First-principles data

Within DFT-LDA, In2Zn2O5 (R3m) is found to have an E_f of -1.65 eV/atom.